Ba₂ZrHfO₆ (space group No. 123) | mBJ (remark: doubtful) | hole mass (harmonic mean over directions) 1.441 m_e
Al₃AsP₂O₁₂ (space group No. 5) | DFT (PBE) (remark: doubtful) | hole mass (harmonic mean over directions) 7.535 m_e
HfZrCl₈ (space group No. 3) | DFT-LDA (remark: doubtful) | hole mass (harmonic mean over directions) 1.991 m_e
Cs₂PbSnI₅Br (space group No. 47) | revPBE+D3(BJ) | hole mass (harmonic mean over directions) 0.072 m_e